{"compound": "thermal ALD of Rh on Rh(111) from Rh(MeCp)(chd), then HCHO", "system": "doses: 10 Pa for 2 s then 100 Pa for 10 s, with 5 s purges, chd: 1,3-cyclohexadiene", "method": "a mean-field microkinetic model on rev-vdW-DF2 (worse than guessing on published processes)", "remark": "this model missed its lab check; the model has no sink for the precursor's carbon, so any that stays limits growth; no growth of Rh, with solid C favoured; that may be false, as this functional puts deposition too far uphill", "net growth per cycle of rhodium at a deposition temperature of 200 °C [atoms/nm²]": 0.00, "net growth per cycle of rhodium at a deposition temperature of 300 °C [atoms/nm²]": 0.00, "net growth per cycle of rhodium at a deposition temperature of 400 °C [atoms/nm²]": 0.0059}